{"compound": "the reaction MoF* + H* → Mo* + HF* on Mo(321)", "method": "rev-vdW-DF2", "length of the breaking Mo-F bond in the transition state [Å]": 3.87, "length of the forming F-H bond in the transition state [Å]": 1.15, "abs(ν_imag) at the TS, rigid slab [cm-1]": 828, "Q_ads^TS (Bader, net) [e]": -0.56, "ZPE difference between transition state and initial state [eV]": -0.08}